First-principles data

At the DFT-PBE level, TaTi3 intermetallic in Fm-3m shows a magnetization M of 0.30 μB/atom.